Computed values

With r2SCAN, we obtain for crystalline Mo3W/amorphous Al2O3, interfacial oxygen 4.5 nm⁻² (remark: a learned potential made the glass; this method failed its lab check) a metal gate effective work function of 4.547 eV.
With r2SCAN, we obtain for crystalline Mo3HfC4 on amorphous Al2O3 with 4.5 O/nm² between them (remark: a learned potential made the glass; this method failed its lab check) a metal gate effective work function of 4.485 eV.
Calculations on Hf3Mo on amorphous ZrO2 with r2SCAN (remark: a learned potential made the glass; this method failed a lab check: effective work function on HfO₂) yield a metal gate effective work function of 3.664 eV.
Calculations on BiHf on amorphous SiO2 with r2SCAN (remark: a learned potential made the glass) yield a metal gate effective work function of 4.160 eV, a work function Φ of the detached electrode of 4.262 eV and an unrelaxed W_sep of 0.121 J m-2.